MnB4 (space group Pnnm), for T = 300 K; r2SCAN (remark: metallic, and in good metals electrons carry most of the heat; the lattice part leaves out scattering by electrons, so may be too high); electronic thermal conductivity at 300 K from the Wiedemann–Franz law (PBEsol): 20 W m⁻¹ K⁻¹; κ_L along a: 61 W m⁻¹ K⁻¹; lattice thermal conductivity along the b axis: 83 W m⁻¹ K⁻¹; lattice part of the thermal conductivity along c: 68 W m⁻¹ K⁻¹
Mo2C (space group P-31m), for T = 300 K; r2SCAN (remark: metallic, and in good metals electrons carry most of the heat; the lattice part leaves out scattering by electrons, so may be too high); κ_e (Wiedemann–Franz, 300 K): 15 W m⁻¹ K⁻¹; a-axis κ_ph within one 100 nm crystallite: 10 W m⁻¹ K⁻¹; intragrain lattice thermal conductivity along b for a grain size of 100 nm: 10 W m⁻¹ K⁻¹; lattice thermal conductivity κ_L of an individual 100 nm crystallite along the c axis: 9.0 W m⁻¹ K⁻¹
Y5Si3 (space group P63/mcm), for T = 300 K; r2SCAN (remark: metallic, and in good metals electrons carry most of the heat; the lattice part leaves out scattering by electrons, so may be too high); κ_e (Wiedemann–Franz, 300 K): 5.5 W m⁻¹ K⁻¹; κ_L: 4.0 W m⁻¹ K⁻¹; lattice thermal conductivity without isotope scattering: 4.0 W m⁻¹ K⁻¹; lattice thermal conductivity of a polycrystal with 100 nm grains: 2.3 W m⁻¹ K⁻¹; thermal diffusivity of the lattice: 2.5 mm²/s; C_V/V: 1.57 MJ/(m³ K); C_v-weighted anharmonic phonon linewidth as % of frequency: 1.7
δ′-Ti2N (space group I41/amd), at 300 K; r2SCAN (remark: metallic, and in good metals electrons carry most of the heat; the lattice part leaves out scattering by electrons, so may be too high); κ_e (Wiedemann–Franz, 300 K): 19 W m⁻¹ K⁻¹; κ_L: 47 W m⁻¹ K⁻¹; lattice thermal conductivity without isotope scattering: 51 W m⁻¹ K⁻¹; lattice thermal conductivity of a polycrystal with 100 nm grains: 22 W m⁻¹ K⁻¹; thermal diffusivity of the lattice: 19 mm²/s; C_V/V: 2.52 MJ/(m³ K); C_v-weighted anharmonic phonon linewidth as % of frequency: 0.40